compound & system & method & remark & result \\
\hline
bare Mo(110) facet & reaction C5H5* → C5H4* + H* (ligand's decomposition on a metal; following CpH → C5H5* + H), 1.12 nm² cell & r2SCAN+rVV10 & not checked against measurements & reaction energy -0.09 eV; reaction energy for forming the product at the most favorable site found -0.38 eV \\
surface reaction CH2C(O)CCHCHC_ads → CHC(O)CCHCHC_ads + H_ads on single-crystal Rh(211) & - & RPBE//rev-vdW-DF2 & not checked against measurements & surface reaction energy ΔE, each adsorbate in its own cell 0.18 eV \\
TiN(111) with θ(O) = 1 at the next N sites and θ(H) = 1/3 on top of the O & reaction O-H* + HfCp(OMe)3 → O-Hf(C5H5)(OMe)2* + MeOH (with further changes of bonds; HfCp(OMe)3 = (cyclopentadienyl)trimethoxohafnium), 0.93 nm² cell & RPBE//r2SCAN+rVV10 & not checked against measurements & reaction energy from the separated reactants to the adsorbed products 0.59 eV \\
otherwise H-covered Si(001)-2×1 with rebonded SB steps & reaction SnH4(g) → SnH3* + H* (dissociative adsorption) at two neighbouring rebonded atoms at a step's foot (bare Si and bare Si), 4.73 nm² cell & RPBE//r2SCAN+rVV10 & not checked against measurements & reaction energy with the separated reactants as the zero of energy, to the product -2.35 eV \\
WBr5 + Zn → WBr4 + ZnBr reaction with all species adsorbed on W(110) & - & r2SCAN+rVV10//rev-vdW-DF2 & this method puts whole depositions too far uphill & surface reaction energy ΔE, each adsorbate in its own cell -0.65 eV \\
CHCHCHCCCHO + O → CCHCHCCCHO + OH reaction with all species adsorbed on Ir(211) & - & optB88-vdW//rev-vdW-DF2 & not checked against measurements & surface reaction energy ΔE, each adsorbate in its own cell 0.08 eV \\
the reaction SiF2I* → SiFI* + F* on Si-terminated Mo3Si(110) & - & rev-vdW-DF2 & not checked against measurements & surface reaction energy ΔE, each adsorbate in its own cell 0.42 eV \\
AlN(0001) fully covered by NH2 and NH3 in a 3:1 ratio, one per top Al site & reaction N-H* + Hf(NO3)4 → N-Hf(NO3)3* + HNO3, 1.00 nm² cell & ωB97M-V//r2SCAN+rVV10 & not checked against measurements; the polar slab has an unscreened field & reaction energy to the fully separated products, referenced to the separated reactants -0.46 eV \\
Cu2O(100) with a bridging OH density of 5.6 nm⁻², as a model of the native oxide on Cu & reaction O-H* + MoCl5 → O-MoCl4* + HCl at a full inhibitor layer of bis(dimethylamino)dimethylsilane (bound by SiMe2(NMe2)2 + H* → SiC4H12N* + C2H7N; 1.4 per nm²), 1.43 nm² cell & optB88-vdW//r2SCAN+rVV10 & not checked against measurements & reaction energy from the separated reactants to the adsorbed products -1.94 eV; reaction energy to the fully separated products, referenced to the separated reactants -1.45 eV \\
dissociation of adsorbed CH2C into adsorbed CHC and H on Si/Ti-terminated C54 TiSi2(131) (a < b < c setting) & - & rev-vdW-DF2 & not checked against measurements & surface reaction energy ΔE, each adsorbate in its own cell 0.49 eV \\
CH3NC(CH3)NCH2O + O → CH3NC(CH3)NCHO + OH reaction with all species adsorbed on Cu(111) & - & rev-vdW-DF2 & not checked against measurements & surface reaction energy ΔE, each adsorbate in its own cell -0.91 eV \\
Langmuir–Hinshelwood step RuCl2(CO)3* + BH2* → RuCl(CO)3* + BH2Cl* on Ru(0001) & - & optB88-vdW//rev-vdW-DF2 & this method puts whole depositions too far uphill & surface reaction energy ΔE, each adsorbate in its own cell -0.36 eV \\